Computed values

crystal  space group  case  method  remark  result
Hf2TiS5Se  Cm  +3% uniaxial strain along [100]  rVV10  -  lowest zone-centre optic mode frequency (negative when imaginary) -91.66 cm⁻¹
LGSe  P-4m2, #115  -  SevenNet-l3i5 (machine-learned potential)  -  elastic modulus C44 16.40 GPa; ν (Hill average) 0.312; longitudinal sound velocity vl (polycrystalline) 3.728 km/s; shear sound speed (polycrystalline) 1.950 km/s; ΘD (elastic) 225.7 K
YGa3Al2N6  P-4m2  on the lattice of ScGa3Al2N6  LAK  -  calculated energy gap 2.52 eV
AgMgNaF6  P312, #149  -  SevenNet-l3i5 (machine-learned potential)  without LO-TO splitting  highest-frequency Γ mode without LO–TO splitting 410 cm⁻¹
CsFr2H3  I4/mmm, #139  -  r²SCAN  without LO-TO splitting  highest-frequency Γ mode without LO–TO splitting 582 cm⁻¹
PdIrSc2  P4/mmm, #123  -  r²SCAN  -  heat of formation -1.04 eV atom⁻¹
Zn2Hg3Se2Te3  Imm2, #44  -  TASK  doubtful: the gap is so narrow that the bands may be inverted  electron band mass 0.04 m₀
zinc silicon arsenide  R3m, #160  (11-20) biaxial strain, ε = +2%  optB88-vdW  without LO-TO splitting  highest-frequency Γ mode without LO–TO splitting 390 cm⁻¹